InGa3Se2S2 (P3m1), Cd substituting for Ga (next to 1 Ga and 3 S), 1 in 12 / PBE+D3(BJ) (remark: doubtful: the moment doesn't fit the electron count, so bands are partly filled on this k-mesh) / total spin magnetic moment of the cell: 0.562 μ_B / maximum atom-resolved spin moment: 0.054 μ_B
monoclinic InLiBr2I2 (P2/m), indium-site zinc, 1/4 substitution / SevenNet-l3i5+D3(BJ) (machine-learned potential) / substitution energy E_sub: 0.7 eV